The reaction HfCp(NMe2)3 → Hf(C5H5)(NMe2)2* + NMe2* (dissociative adsorption) on uncovered Si(100)-p(2×2) with buckled surface dimers (1.18 nm² simulation cell) was studied in r2SCAN+rVV10, where its length of the new Hf-Si bond in the product equals 2.76 Å and its length of the new N-Si bond in the product equals 1.75 Å.